DFT results

tetragonal LiMgRhF₆ in P4₂nm was studied in r2SCAN with spin–orbit coupling, where its spin-orbit-induced spin splitting in the valence band equals 0.00 meV and its magnitude of the conduction-band spin splitting equals 0.00 meV.